La2Mn2Rh3B4 (Fmmm) by r2SCAN → mean bond length at the Rh site for 4-fold coordination 2.155 Å